| Formula | Theory | Remark | E_TS − E_IS, with the adsorbed reactant as initial state [eV] |
|---|---|---|---|
| Mo(321): cyclo[CCCH(O)CHCHCH]* → cyclo[CCCCH(O)CHCH]* + H* | rev-vdW-DF2 | this method missed its lab check | 0.95 |
| Ru–ring bond cleavage in adsorbed Ru(cyclo[C(CHCH3)CHCHCHCH]) on Ru(10-11), giving Ru* and cyclo[C(CHCH3)CHCHCHCH]* | RPBE//rev-vdW-DF2 | - | 0.49 |